Simulation summary

[rev-vdW-DF2] TiSiAs (P4/nmm): net magnetic moment = 0.00 μB/atom
[DFT-r2SCAN] Hf2N2Se (Immm): net magnetic moment = 0.00 μB/atom
[DFT-r2SCAN] K2GeCl4F2 (C2/m): net magnetic moment = 0.00 μB/atom
[DFT-r2SCAN] PdSeS (P213): net magnetic moment = 0.00 μB/atom
[DFT-r2SCAN] LuRuB2 (Pnma): net magnetic moment = 0.00 μB/atom
[r2SCAN+rVV10] TlZnMoO4(OH) (Pnma): net magnetic moment = 0.00 μB/atom
[r2SCAN+rVV10] SrCa2Cl6 (P-31m): net magnetic moment = 0.00 μB/atom
[DFT-r2SCAN] RhPdAl2 (P4/mmm): net magnetic moment = 0.00 μB/atom
[r2SCAN+rVV10] Ti(SeO3)2 (P3): net magnetic moment = 0.00 μB/atom
[DFT-r2SCAN] MoRu2B5 (P-6m2): net magnetic moment = 0.00 μB/atom
[r2SCAN+rVV10] Hg2PCl2 (C2/m): net magnetic moment = 0.00 μB/atom
[DFT-r2SCAN] Na3ZrN2 (P-3m1) (remark: the magnetic order is undecided): net magnetic moment = 0.01 μB/atom
[r2SCAN+rVV10] Cs2Ga2I3Br3 (R3m): net magnetic moment = 0.00 μB/atom
[DFT-r2SCAN] CuRuO2 (R-3m) (remark: the magnetic order is undecided): net magnetic moment = 0.25 μB/atom
[DFT-PBEsol] LuIr2B2 (I4/mmm): net magnetic moment = 0.00 μB/atom
[r2SCAN+rVV10] PtWO4 (Cmm2): net magnetic moment = 0.00 μB/atom
[r2SCAN+rVV10] Rb3HfSbS2 (Cm): net magnetic moment = 0.00 μB/atom
[DFT-PBE] YPt2B2C (I4/mmm): net magnetic moment = 0.00 μB/atom
[DFT-r2SCAN] DyYO2Te (P21/c) (remark: 4f moments left out): net magnetic moment = 0.00 μB/atom
[DFT-r2SCAN] ScGaO3 (P63/mmc): net magnetic moment = 0.00 μB/atom
[DFT-r2SCAN] GdCo2RhB2 (Cmmm): net magnetic moment = 0.00 μB/atom
[DFT-r2SCAN] KB5C (P4/nmm): net magnetic moment = 0.00 μB/atom
[DFT-r2SCAN] RbKNa2O2 (Pmma): net magnetic moment = 0.00 μB/atom
[HSE06+D3] SrCaSeS3 (C2): net magnetic moment = 0.00 μB/atom
[r2SCAN+U] Cu2NiGaO6 (R3) (remark: the magnetic order is undecided): net magnetic moment = 0.10 μB/atom
[DFT-r2SCAN] Heusler Au2MnAl: net magnetic moment = 1.03 μB/atom; vs lab value: saturation moment per atom = 1.05 μB (L2_1)
[r2SCAN+rVV10] Ca3BiF4 (P4/mmm): net magnetic moment = 0.00 μB/atom
[DFT-PBEsol] ScCo3B2 (P6/mmm): net magnetic moment = 0.00 μB/atom
[DFT-r2SCAN] epsilon-Fe2N (remark: the magnetic order is undecided): net magnetic moment = 0.63 μB/atom; vs lab value: Fe2N (ζ, Pbcn): saturation moment per atom = 0.033 μB
[DFT-r2SCAN] BaCaTe2S6 (R3): net magnetic moment = 0.00 μB/atom
[DFT-PBE] Ra3Pd2PtCd3 (P-62m): net magnetic moment = 0.00 μB/atom
[r2SCAN+rVV10] Tl4Ge3Te5 (P1): net magnetic moment = 0.00 μB/atom